orthorhombic Y₄Co₂NiGa [Pmm2, orthorhombic]; WC (remark: doubtful: it includes the strain energy of another functional's geometry); energy of mixing from Y4Co3Ga and Y4Ni3Ga in the Pmm2 structure 1.586 meV/atom